Compound; Space group; Method; Bulk modulus [GPa]
CoPt2Cu; P4/mmm; SevenNet-0 (machine-learned potential); 176